First-principles data

When unstrained GaSe (γ, R3m) is measured, the highest zone-centre phonon is 307.4 cm⁻¹ (single crystal, 298 K, A1 mode, Raman scattering). When gamma-gallium selenide (+3% shear strain between [11-20] and [1-100]) is calculated with DFT (LDA) (remark: without LO-TO splitting), the highest optical phonon frequency at Γ is 312 1/cm.
When Y4Cu4O4SSe3 [P4mm] is calculated with DFT (r2SCAN) (remark: without LO-TO splitting), the highest optical phonon frequency at Γ is 605 1/cm.
We ran DFT-PBEsol on delafossite YCuO2 [R-3m] (remark: without LO-TO splitting) and found that its highest optical phonon frequency at Γ is 675 1/cm.
We ran hybrid DFT (HSE06) on Li3VSe2Te2 [Cmm2] (on the lattice of Li3NbSe2Te2) (remark: without LO-TO splitting) and found that its highest optical phonon frequency at Γ is 416 1/cm.